Computed values

With HSE06+D3, we obtain for the indium aluminum selenide InAl2Se3 in C2/m, #12 a mean separation ⟨d⟩ between indium and its 4 closest neighbors of 2.659 Å.
With r2SCAN, we obtain for InGa4BAs6 in Pm, #6 a mean separation ⟨d⟩ between indium and its 4 closest neighbors of 2.573 Å and a mean separation ⟨d⟩ between gallium and its 4 closest neighbors of 2.452 Å.
Calculations on In3Ga5Al2P6As4 in C2, #5 with HSE06 yield a mean separation ⟨d⟩ between indium and its 4 closest neighbors of 2.542 Å and a mean separation ⟨d⟩ between gallium and its 4 closest neighbors of 2.413 Å.